DFT results

Crystal  Space group  Case  Functional  Remark  Result
monoclinic BiScO3  No. 14  (001) surface plane, 11.3 Å thick film  HISS  -  IP 6.55 eV
ordered Zr0.5Ti0.5Pd  -  (110) slab, ~13 Å thick, indexed on the ordered crystal's axes  DFT (PBEsol)  -  unit cell dimension a 4.335 Å; lattice parameter b 7.054 Å; mean nearest-neighbor separation 2.671 Å; vertical height h between the lowest and highest atoms 11.07 Å
W2Cr  -  (101) film, about 12 Å thick ({310} on the underlying cubic axes), with Mn for the outermost W  DFT (PBEsol)  doubtful  mean nearest-neighbor separation 2.551 Å; vertical height h between the lowest and highest atoms 10.24 Å; minimum distance d_min from a substitution site to any atom in the rest of the slab 2.513 Å
monoclinic PdZrGe  No. 11  -  r2SCAN+SOC  doubtful: it includes the strain energy of another functional's geometry  enthalpy of formation -0.95 eV per atom
AgCu4  C2/m  -  EAM (force field)  -  V/N 13.0 A^3/atom
rhombohedral GeHfO3  No. 160  (11-20) surface plane, 5.8 Å thick film  r2SCAN meta-GGA  -  computed band gap 3.76 eV
monoclinic ordered In0.75Al0.25Sb  No. 5  neutral vacancy on the Sb sublattice (V_Sb) (next to 1 Al and 3 In), 48-site supercell, all Δμ = 0 relative to the elemental phases  HSE06 hybrid DFT  doubtful: it includes the strain energy of another functional's geometry  energy of formation 3.01 eV
hexagonal Mo3WS6Te2  No. 187  neutral vacancy on the S sublattice (V_S) (site 1 of 3), 36-site supercell, all Δμ = 0 relative to the elemental phases  r2SCAN+rVV10  -  energy of formation 3.51 eV
Ir3Co4  R3m  (11-20) surface, 6.6 Å film  DFT (PBEsol)  -  mean nearest-neighbor separation 2.416 Å; vertical distance between the film's topmost and bottommost nuclei 5.135 Å; shortest interatomic distance 2.300 Å
rhombohedral Ga3InP3As  No. 160  (11-20) surface plane, 5.9 Å thick film  HSE06 hybrid DFT  -  electron affinity (EA) 4.63 eV
hexagonal ZrYB4  No. 191  -  DFT (PBEsol)  -  elastic stiffness coefficient c33 393.4 GPa; elastic stiffness coefficient c44 213.1 GPa; Poisson's ratio (Hill) 0.133; polycrystalline longitudinal elastic wave velocity v_l 9.170 km/s; transverse wave speed c_T in a polycrystalline solid 5.966 km/s; θ_D^el 878.9 K
tetragonal WGe2  No. 139  (101) surface plane, 15.3 Å thick film  r2SCAN meta-GGA  -  vacuum work function 4.94 eV
Ni2CuAl2  R3m  (11-20) surface, 6.7 Å film  HSE03  doubtful: it includes the strain energy of another functional's geometry  surface formation energy 1.60 J/m2
NbNi2Al5  I4/mmm  -  r2SCAN meta-GGA  -  density of states within about 0.2 eV of the Fermi energy 0.264 states/eV per atom
tetragonal Ru2WTa3  No. 123  -  r2SCAN+D3(BJ)  -  density of states within about 0.4 eV of the Fermi energy 0.697 states/eV per atom
rhombohedral Rh3MnCa2  No. 166  neutral Mn on the Rh site (Mn_Rh), periodic cell with 36 atoms  DFT (PBEsol)  -  average outward displacement of the defect's nearest neighbors 0.002 Å; largest displacement of a host atom 0.119 Å